DFT results

Compound; System; Method; Remark; O 1s XPS binding energy shift (initial-state approximation) referenced to the mean of all O sites in the defect-free film [eV]; Initial-state O 1s core-level shift (CLS) from the same atom's binding energy in the pristine structure [eV]
amorphous InGaZnO4; "O atom (bonded to 2 In and 1 Zn; 2.87 Å from the defect) at interstitial H (charge -1; as H on metal; nearest metals Zn at 1.8 Å, In at 1.8 Å, In at 2.6 Å, In at 3.2 Å and Ga at 3.3 Å)"; r2SCAN meta-GGA; "not checked against measurements; a learned potential made the glass; usually not the lowest form at this charge; includes a lasting rearrangement of the glass; without the cell's charged background, about 0.2 eV higher per unit of positive charge; with the core hole its sign may differ"; -0.43; 0.19